Compound & System & Functional & Remark & Result \\
\hline
4H-SiC channel with an Al₀.₉Ta₀.₁O₁.₆ dielectric & - & r2SCAN with hybrid band edges & a learned potential made the glass & ΔEv (barrier for holes) 2.839 eV \\
crystalline HfNbN2 on amorphous HfO2 with 4.5 O/nm² between them & - & r2SCAN & a learned potential made the glass; this method failed its lab check & effective work function (EWF) 4.420 eV \\
crystalline MoNi on amorphous ZrO2 with 2 O/nm² between them & - & r2SCAN & a learned potential made the glass & metal work function after separation from the dielectric 4.767 eV; ideal work of separation with unrelaxed surfaces 3.075 J m-2 \\
I41/amd TbVO4(100) on P-3m1 HfS2(0001) & - & r2SCAN+rVV10 with HSE06 band edges & 4f levels left out & VBO (TbVO₄ − HfS₂) -1.53 eV; CBO (TbVO₄ − HfS₂) 1.08 eV \\
AlN/In₀.₀₆₂₅Al₀.₇₅Ga₀.₁₈₇₅N, coherently strained to (0001)-oriented AlN & - & HSE06 with spin–orbit coupling & - & CBO (In₀.₀₆₂₅Al₀.₇₅Ga₀.₁₈₇₅N − AlN) -0.759 eV; calculated energy gap of AlN 5.636 eV; calculated energy gap of In₀.₀₆₂₅Al₀.₇₅Ga₀.₁₈₇₅N 4.446 eV \\
HfH₂/c-BN(001) Schottky contact & - & r2SCAN & - & interfacial energy γ 2.92 J m-2 \\
Cr₂AlC(0001)/ZnAs(001) junction & - & r2SCAN+rVV10 & - & shortest interatomic distance across the interface 2.40 Å; interfacial dipole -0.19 eV \\
Ta/BeTe(001) Schottky contact & - & r2SCAN & - & interfacial energy γ 1.14 J m-2 \\
antimonene monolayer contacted by AuIn₂(111) & - & r2SCAN+rVV10 & - & work of separation without relaxation 0.537 J m-2; out-of-plane spacing between the 2D layer and the electrode 2.666 Å; WF of the contact 4.226 eV; vacuum level (VL) shift due to the added sheet -0.040 eV \\
vertical GeI₂/SnS heterostructure of monolayers & - & r2SCAN+rVV10 with HSE06 band edges & - & CBO (GeI₂ − SnS) -0.651 eV \\
interfacial Sc_Mo in MoSi₂(110)/Si(001) & impurity sheet density 0.56×10¹⁴ cm⁻² & r2SCAN & another sort of site lies lower; a nearly equal site gives another shift; an idealized interface; this method failed its lab check & interfacial segregation energy relative to bulk MoSi₂ -1.07 eV; dopant-induced shift of the electron Schottky barrier -0.05 eV \\
Nb₃Au/AlN(0001̄) Schottky contact & - & r2SCAN with HSE06 band edges & this method failed its lab check & electron barrier height 2.03 eV; hole barrier height 3.58 eV \\
ZrSe₃(001) on HfSe₃(001) & - & r2SCAN+rVV10 with HSE06 band edges & - & VBO (ZrSe₃ − HfSe₃) -0.02 eV; CBO (ZrSe₃ − HfSe₃) 0.10 eV \\
Mg(0001) on V2C(111) (ζ-Fe2N structure) & - & r2SCAN+rVV10 & - & work of separation (WoS) 2.39 J m-2; work of adhesion Wad (at most 2γ_metal) 1.33 J m-2; angle of contact 0 °; vertical distance across the interface 1.51 Å \\
LiZn(111)/Bi₂O₃(010) junction & - & r2SCAN+rVV10 & - & shortest interatomic distance across the interface 1.84 Å; interfacial dipole -1.05 eV \\
Pa(101)/Bi₂Ti₄O₁₁(100) junction & - & r2SCAN+rVV10 & - & shortest interatomic distance across the interface 2.18 Å; interfacial dipole -0.35 eV \\
AlInP₂(112) [zincblende (110)] on CoF₂(100) & - & r2SCAN+rVV10 with HSE06 band edges & - & VBO (AlInP₂ − CoF₂) 2.43 eV; CBO (AlInP₂ − CoF₂) -0.35 eV \\
YPt₂(110)/Ar(110) junction & - & r2SCAN+rVV10 & - & shortest interatomic distance across the interface 3.73 Å; interfacial dipole 0.39 eV \\
LaInO₃(001) on RuSb₂(010) & - & r2SCAN+rVV10 with HSE06 band edges & - & VBO (LaInO₃ − RuSb₂) -1.89 eV; CBO (LaInO₃ − RuSb₂) 1.93 eV \\
Sr₃BiN(110)/ZrSe₃(001) junction & - & r2SCAN+rVV10 & - & work of interfacial separation 0.84 J m-2; shortest interatomic distance across the interface 3.09 Å; interfacial dipole -3.02 eV \\
MgF₂(100)/cubic SrZrO₃(100) junction & - & r2SCAN+rVV10 & - & work of interfacial separation 0.99 J m-2; shortest interatomic distance across the interface 2.12 Å; interfacial dipole 1.92 eV \\
ScNi₂(111)/CrB₄(001) junction & - & r2SCAN+rVV10 & - & work of interfacial separation 4.53 J m-2; shortest interatomic distance across the interface 1.97 Å; contact potential Vc 0.03 eV \\
P-3m1 Ge2As2Te5(0001) on I-42m Ag2BaGeS4(100) & - & r2SCAN+rVV10 & - & work of interfacial separation 0.29 J m-2; shortest interatomic distance across the interface 3.41 Å; interfacial dipole -0.15 eV \\
Nb₂O₅(100)/SrMg₂Sb₂(0001) junction & - & r2SCAN+rVV10 & - & work of interfacial separation 0.78 J m-2; shortest interatomic distance across the interface 2.02 Å; interfacial dipole 0.81 eV \\
arsenene monolayer contacted by TiN(110) & - & r2SCAN+rVV10 with HSE06 band edges & the sheet didn't stay whole; this method failed a lab check: a barrier's change between two contacts, against spectra & electron barrier height 0.77 eV; hole barrier height 1.335 eV \\
PbZr₀.₅Sn₀.₅O₃/BaSnO₃, coherently strained to (001)-oriented PbZr₀.₅Sn₀.₅O₃ & - & a dielectric-dependent hybrid with spin–orbit coupling & this method failed a lab check: barrier for electrons & CBO (BaSnO₃ − PbZr₀.₅Sn₀.₅O₃) -1.580 eV \\
PtSi/3C-SiC(110) Schottky contact & - & r2SCAN with HSE06 band edges & this method failed its lab check & electron barrier height 0.57 eV; hole barrier height 1.65 eV \\
Sb₂Te₃ monolayer contacted by Cu(110) & - & r2SCAN+rVV10 & the sheet didn't stay whole & work of separation without relaxation 1.307 J m-2; out-of-plane spacing between the 2D layer and the electrode 2.095 Å; WF of the contact 4.460 eV; vacuum level (VL) shift due to the added sheet -0.175 eV \\
Tc(101̄1)/cubic ZnS(110) junction & - & r2SCAN+rVV10 & this method failed a lab check: work of separation & work of interfacial separation 2.39 J m-2 \\
I4/mcm Hf2Si(101) on Cmcm TiSi2(021) & - & r2SCAN+rVV10 & - & work of interfacial separation 3.20 J m-2; shortest interatomic distance across the interface 2.35 Å; contact potential Vc -1.40 eV \\
Si channel with a Tb₂O₃ dielectric & - & dielectric-dependent PBE0 & a learned potential made the glass; this method failed its lab check; 4f levels left out & calculated electronic band gap of the insulating layer 5.158 eV \\
Al3Zr on amorphous HfO2 & - & r2SCAN & a learned potential made the glass & metal work function after separation from the dielectric 4.109 eV; ideal work of separation with unrelaxed surfaces 1.893 J m-2 \\